Crystal	Symmetry	System	Functional	Result
BiScTeO6 (10-10) surface	P-31c	terminated by Sc (out of ScTe), with 2 O, 2 O, Te (out of ScTe) and 2 O beneath, from the bulk band edges	r2SCAN meta-GGA	conduction band minimum below the vacuum level 3.03 eV
Zn0.978Ca0.022Se	F-43m	randomly mixed alloy	r2SCAN meta-GGA	atomic volume 23.0 Å³ per atom